Calculated properties

formula & symmetry & case & method & ⟨ε$_⊥$⟩ [%] \\
\hline
MgZn$_3$O$_4$ & P3m1, no. 156 & +1.6% uniaxial strain parallel to [1$\bar{1}$00] & LDA & -0.602 \\